Calculated properties

ordered Mo₀.₁₂₅W₀.₈₇₅N (space group Imm2) by BEEF-vdW (remark: doubtful: it includes the strain energy of another functional's geometry) -> MoN–WN mixing energy (P63/mmc endmembers as reference) 5.672 meV atom⁻¹